First-principles data

| Formula | System | Method | Remark | Result |
|---|---|---|---|---|
| subsurface F_i in RuAl(100) (Al termination) | F adlayer at 9.8 at./nm² (7 at./cell), most weakly held atom buried at its energetically preferred site 2.15–4.3 Å down, rest of the layer still on the surface | rev-vdW-DF2 | - | height of the fluorine atom over the uppermost atoms of the pristine surface -2.16 angstrom; minimum F–Al interatomic distance 1.87 angstrom; minimum F–Ru interatomic distance 2.09 angstrom; distance between F and its nearest F neighbour in the adsorbed layer 3.71 angstrom; Bader effective charge of F -0.94 e |
| transition state for F diffusion into Sc-terminated ScSi(010) | axes c < a < b, the most weakly bound atom of an adsorbed layer of 10.3 F atoms/nm² (6 per cell), with the others left on the surface, between its most stable site up to 2.15 Å deep and that 2.15 to 4.3 Å deep | rev-vdW-DF2 | a whole plane shifted sideways, so it may depend on the slab's size; the saddle leads to a state with a displaced host atom; the saddle leads to a state with another adatom moved | height of the fluorine atom over the uppermost atoms of the pristine surface -1.98 angstrom; minimum F–Si interatomic distance 1.91 angstrom; minimum F–Sc interatomic distance 2.11 angstrom; distance between F and its nearest F neighbour in the adsorbed layer 4.15 angstrom; Bader effective charge of F -0.94 e |